Calculations on ordered CuIn0.5Ga0.5Se2 in I-42m with WC (remark: doubtful: it includes the strain energy of another functional's geometry) yield a ΔHf of -0.42 eV/atom.